Computed values

formula, space group, functional, result
Sc3CoGa2, Pnma, r²SCAN, shortest Co–Ga distance 2.42 Å; shortest Sc–Co distance 2.63 Å; shortest Sc–Ga distance 2.76 Å
monoclinic O4PrV, "P2_1/c, monoclinic", r²SCAN, shortest V–O distance 1.69 Å; shortest Pr–O distance 2.47 Å
tetragonal Ga2Ir2Y, "P4/nmm, tetragonal", r²SCAN, shortest Ir–Ga distance 2.43 Å; shortest Y–Ir distance 3.17 Å
orthorhombic CaGa2MgPd, "Imm2, orthorhombic", r²SCAN, shortest Pd–Ga distance 2.47 Å; shortest Mg–Pd distance 2.59 Å; shortest Ca–Ga distance 3.22 Å
Cs2HfMo3O12, C2/c, r²SCAN, shortest Mo–O distance 1.72 Å; shortest Hf–O distance 2.06 Å; shortest Cs–O distance 3.14 Å
Pd7InGe2, I4/mmm, r²SCAN, shortest Pd–Ge distance 2.47 Å; shortest Pd–In distance 2.85 Å; Pd–Pd nearest-neighbor distance 2.85 Å
HfZr2Ni4Ge4, Immm, r²SCAN, shortest Ni–Ge distance 2.38 Å; shortest Hf–Ge distance 2.75 Å; shortest Zr–Ni distance 2.83 Å
rhombohedral C21H21OP, "R3, rhombohedral", r2SCAN+rVV10, shortest C–H distance 1.08 Å; C–C nearest-neighbor distance 1.39 Å; shortest P–O distance 1.50 Å